First-principles data

At the PBEsol on HSE06 geometries level, a defect pair of a magnesium dopant on an aluminum site and a zirconium dopant on an aluminum site in wurtzite AlN (charge -1, spin 1/2, about Cs symmetry, nucleus: N with 3 Al at 1.84 to 1.88 Å and 1 Zr at 2.13 Å, 2.13 Å from the atom with the most spin, mean of 2 alike) shows a ¹⁴N Fermi contact hyperfine constant of -1.52 MHz, a dipolar hyperfine coupling T of ¹⁴N (A∥ = A_iso + 2T) of 1.57 MHz, an e²Qq/h (¹⁴N) of -0.66 MHz and a spin density integrated over the atom's Voronoi cell of 0.048 electrons.